{"formula": "InSn", "sg": "P4/mmm", "case": "2 GPa", "xc": "r2SCAN", "V/N [Å3/atom]": 25.9}
{"formula": "GeS2", "sg": "Fdd2", "case": "under uniaxial strain of +0.8% in the [010] direction", "xc": "PBEsol+D3", "calculated direct band gap [eV]": 2.430}
{"formula": "TaSi2", "sg": "Cmcm", "case": "on the lattice of HfSi2", "xc": "SG4", "electronic DOS in a window of about ±0.2 eV centered on the Fermi energy [states/eV per atom]": 0.460}
{"formula": "Cs2GeCl5I", "sg": "I4mm", "case": "+1.5% (110) biaxial strain, out-of-plane dimension fixed", "xc": "BEEF-vdW", "calculated direct band gap [eV]": 1.109}
{"formula": "Al5Bi3Se3", "sg": "Pmm2", "xc": "r2SCAN", "V/N [Å3/atom]": 30.1}
{"formula": "Ga5N4As", "sg": "I-4m2", "case": "fixed Al5N4As cell", "xc": "PET-OMAD-S (machine-learned potential)", "remark": "without LO-TO splitting", "highest-frequency Γ mode without LO–TO splitting [cm-1]": 672}
{"formula": "Ca6SeS5", "sg": "C2/m", "xc": "PBEsol", "directional harmonic mean hole mass ⟨1/mh*⟩⁻¹ [mₑ]": 0.458, "G_Hill [GPa]": 40.61, "E_Hill [GPa]": 99.32, "highest Gamma-point phonon wavenumber of the calculated cell [cm-1]": 274.1, "Poisson's ratio from the Hill-averaged bulk and shear moduli": 0.223, "longitudinal acoustic velocity (polycrystalline average) [km s⁻¹]": 6.257}
{"formula": "ZrFe4Co", "sg": "R3m", "xc": "PBEsol", "E_f [eV atom⁻¹]": -0.15}
{"formula": "Ba2BeN2", "sg": "I4/mmm", "case": "uniaxially strained by +1.5% along [100], zero transverse strain", "xc": "PBEsol", "remark": "doubtful", "static dielectric constant": 50.5}
{"formula": "YFe2SiP", "sg": "I4mm", "xc": "MACE-MPA-0 (machine-learned potential)", "V/N [Å3/atom]": 14.4}
{"formula": "RbCrF6", "sg": "R-3", "xc": "PBEsol", "net magnetic moment μ [μ_B/atom]": 0.12}
{"formula": "PbO2", "sg": "I4/m", "case": "-3% uniaxial strain along [110]", "xc": "HSE06", "minimum optical phonon frequency ω_min at the Γ point (imaginary modes negative) [cm-1]": 49.25}
{"formula": "Ta2InC", "sg": "R3m", "xc": "mBEEF", "electronic DOS in a window of about ±0.2 eV centered on the Fermi energy [states/eV per atom]": 0.375, "average Fermi velocity [10⁵ m/s]": 5.156}
{"formula": "PbMg3Se2Te2", "sg": "Amm2", "xc": "LDA", "directional harmonic mean hole mass ⟨1/mh*⟩⁻¹ [mₑ]": 0.639}
{"formula": "HgMg3Se4", "sg": "P-43m", "xc": "HSE06", "minimum optical phonon frequency ω_min at the Γ point (imaginary modes negative) [cm-1]": 44.51}
{"formula": "NbCo2Cu", "sg": "Fm-3m", "case": "+1.5% (001) biaxial strain, out-of-plane dimension fixed", "xc": "PBEsol", "electronic DOS in a window of about ±0.2 eV centered on the Fermi energy [states/eV per atom]": 0.396, "average Fermi velocity [10⁵ m/s]": 3.378, "strain energy [meV/atom]": 7.715, "mean in-plane stress (negative in compression) [GPa]": 6.616}